1. Mg₁₅Co (space group P6̄m2, No. 187): r2SCAN meta-GGA states at the Fermi level 0.35 per eV per atom